Simulation summary

1. LaIrPdAs2 (P4/nmm), Zr substituting for La (Zr_La), 1 in 8: DFT-r2SCAN a 4.403 angstrom, lattice parameter c 9.812 angstrom, average distance from the impurity site to the 18 nearest atoms 3.318 angstrom, change in average atomic volume -1.134 %
2. LiCa2NSe (P4/mmm): DFT-PBEsol a 4.757 angstrom, lattice parameter c 3.980 angstrom